{"compound": "Nb3GeN", "space_group": "Cmcm", "method": "DFT-r2SCAN", "highest vibration at Γ, without the longitudinal shift [cm⁻¹]": 578}